DFT results

ZnSiAsP [I2$_{1}$2$_{1}$2$_{1}$, orthorhombic], temperature: 1000 | PET-MAD | max(α$_{a}$, α$_{b}$, α$_{c}$) − min(α$_{a}$, α$_{b}$, α$_{c}$) for 300–1000 K (MD, universal ML potential) 2.9 10⁻⁶/K
CdAlSbTe [R3m], temperature: 300 | Boltzmann equation in PET-MAD, on a structure that the potential relaxed and DFT didn't | wave-like tunneling fraction of κ$_{L}$ at 300 K from the Boltzmann transport equation with a machine learning potential 0.61 % | τ$_{4ph}$⁻¹/τ$_{tot}$⁻¹ for heat-carrying phonons at T = 300 K (machine-learned potential, Boltzmann equation) 19.5 % | phonon mean free path at which the normalized cumulative κ$_{L}$ reaches 0.5 (BTE with an MLFF, T = 300 K) 68.1 nm | a-axis lattice thermal conductivity at 300 K (BTE, machine-learned potential) 9.23 W/(m·K) | κ$_{L}$ along b at 300 K (BTE, MLIP) 9.23 W/(m·K) | lattice thermal conductivity along the c axis at 300 K (BTE, MLIP) 6.72 W/(m·K)
HfS3 [P21/m] | DD-r2SCANH with spin-orbit coupling | DD-r²SCANH E$_{g}$(min. direct) − E$_{g}$(fundamental) 0.08 eV
LiGaTeS [I2$_{1}$2$_{1}$2$_{1}$, orthorhombic], temperature: 300, mass of: Li, mass: 107.9 | Boltzmann equation in r2SCAN+rVV10, with Li's mass set to 107.9 | directionally averaged κ$_{L}$ at 300 K from the r2SCAN phonon BTE with one element's mass altered 2.73 W/(m·K) | phonon thermal conductivity κ$_{ph}$ in the highest-κ direction at 300 K, from the Boltzmann equation with r2SCAN and a modified mass for one element 2.97 W/(m·K) | r2SCAN BTE phonon thermal conductivity κ$_{ph}$ in the direction of poorest heat conduction at 300 K, with one element assigned a different mass 2.61 W/(m·K) | lattice thermal conductivity anisotropy κ$_{max}$/κ$_{min}$ at 300 K with one element's mass changed (BTE, r2SCAN) 1.14 | direction-averaged κ$_{L}$ at 300 K without isotope scattering (r2SCAN phonon BTE, modified atomic mass for one element) 2.80 W/(m·K) | r²SCAN BTE mode-averaged phonon linewidth normalized by frequency at 300 K with mass substitution on one element 2.07 %